Simulation summary

DFT (LDA) predicts that HfN (space group P63/mmc) (started as NiAs type) (remark: doubtful: it includes the strain energy of another functional's geometry) has a ΔE relative to P63/mmc of 353.6 meV/atom.
DFT-PBEsol predicts that rhombohedral graphite (carbon) (space group R-3m) (started as R-3m (form 2)) (remark: doubtful: it includes the strain energy of another functional's geometry) has a ΔE relative to P63/mmc of -2.69 meV/atom.
r²SCAN+rVV10 predicts that InS (indium monosulfide) (space group F-43m) (remark: doubtful: it includes the strain energy of another functional's geometry) has a ΔE relative to P63/mmc of 396.5 meV/atom.
r²SCAN+rVV10 gives BN (boron nitride) (space group P-6m2) (remark: doubtful: it includes the strain energy of another functional's geometry) a ΔE relative to P63/mmc of -2.75 meV/atom.
PBE+D3(BJ) predicts that cuprous bromide-IV has a ΔE relative to P63/mmc of -34.94 meV/atom.
MACE-MPA-0 (machine-learned potential) gives CuSe (space group P63mc) (remark: doubtful: it includes the strain energy of another functional's geometry) a ΔE relative to P63/mmc of 14.08 meV/atom.
SevenNet-0 (machine-learned potential) predicts that A15 vanadium-gallium has a ΔE relative to P63/mmc of -93.66 meV/atom.
optB88-vdW gives BP (boron phosphide) (space group Fmm2) a ΔE relative to P63/mmc of 8.92 meV/atom.
AM05 gives NiSb (space group F-43m) (remark: doubtful: it includes the strain energy of another functional's geometry) a ΔE relative to P63/mmc of 564.5 meV/atom.
PBE+D3 predicts that monoclinic indium monoselenide (remark: doubtful: it relaxed to a cell whose proportions differ from the given one's by over 8%) has a ΔE relative to P63/mmc of 0.39 meV/atom.
DFT-PBE gives MgO (space group Fm-3m) (remark: doubtful: it includes the strain energy of another functional's geometry) a ΔE relative to P63/mmc of -33.68 meV/atom.
SevenNet-0+D3(BJ) (machine-learned potential) predicts that BaTiO3 (barium titanium oxide) (space group Amm2) has a ΔE relative to P63/mmc of -9.74 meV/atom.